{"formula": "La2NiBi", "sg": "Pnma", "xc": "r2SCAN+rVV10", "La 5d PDOS at EF (states/eV/La atom)": 0.26, "La 4f PDOS at EF (states/eV/La atom)": 0.025, "Ni 3d PDOS at EF (states/eV/Ni atom)": 0.12, "Bi 6s PDOS at EF (states/eV/Bi atom)": 0.004, "Bi 6p PDOS at EF (states/eV/Bi atom)": 0.051}
{"formula": "FrSb(AsO4)2", "sg": "P-3", "xc": "r2SCAN", "formation energy [eV atom⁻¹]": -1.52}
{"formula": "HfPd7Ga2", "sg": "I4/mmm", "xc": "r2SCAN", "unscreened plasma frequency [eV]": 3.28, "Fermi velocity vF (rms) [×10⁵ m/s]": 4.18, "resistivity–mean free path product (ρλ) [×10⁻¹⁶ Ω m²]": 24.3, "lowest Drude plasma frequency [eV]": 2.34, "largest intraband plasma frequency [eV]": 3.66, "resistivity–mean free path product along the best axis [×10⁻¹⁶ Ω m²]": 19.7}
{"formula": "HfNi9Al2", "sg": "P4/mmm", "xc": "r2SCAN", "ρλ along the worst axis [×10⁻¹⁶ Ω m²]": 27.5, "degree of spin polarization of the current [%]": 6}
{"formula": "Hf4ZnN2", "sg": "Cmcm", "xc": "r2SCAN", "unscreened Drude ħω_p [eV]": 3.61, "lowest principal unscreened plasma frequency [eV]": 2.86, "lowest plasmon excitation energy [eV]": 17.73, "αs (opaque sample) [%]": 48, "daylight transmission at 10 nm thickness [%]": 28, "spectral width of the hyperbolic regime [eV]": 0.00}
{"formula": "Cr2ZnC", "sg": "P63/mmc", "xc": "r2SCAN", "ρλ along the worst axis [×10⁻¹⁶ Ω m²]": 82.4}
{"formula": "PtIr2(NH3)10Cl10", "sg": "C2/m", "xc": "r2SCAN+rVV10", "calculated bandgap [eV]": 0.73}
{"formula": "Rh4PtZn5", "sg": "P4/mmm", "xc": "r2SCAN", "CIE L*": 77, "CIE a*": -1, "b* coordinate in CIELAB colour space": 0.00, "chroma C*": 1}